DFT results

## T-phase (P42/nmc) ZrO₂ (101) film with 6 layers of metal ions and vacuum on both sides, indexed on a 3.6 × 3.6 × 5.2 Å cell, 1×2 cell, bare, 2 Al for Zr and 1 O vacancy per 91 Å² cell, dopants in the second cation layer
PBEsol on r2SCAN+rVV10 geometries results
remark: not checked against measurements; includes a move of the O vacancy to the surface
solution energy E_sol with respect to α-alumina and monoclinic ZrO₂: 0.433 eV per Al
vacuum-level step change ΔΔE_vac (doped minus undoped, dopant side minus opposite side): -0.49 eV

## vacuum-separated HfO₂ (010) slab containing 6 cation planes and constructed from the non-centrosymmetric orthorhombic structure (space group Pca2_1), polar axis c, 2×1 cell, bare, doped with 2 Al for Hf and 1 O vacancy per 53 Å² cell, dopants in the second cation layer at the face with the higher vacuum level before doping
LDA on r2SCAN+rVV10 geometries results
remark: not checked against measurements
solution energy E_sol with respect to α-alumina and monoclinic HfO₂: 0.650 eV per Al
change in vacuum level difference upon doping (initially higher-E_vac face minus initially lower-E_vac face): -0.38 eV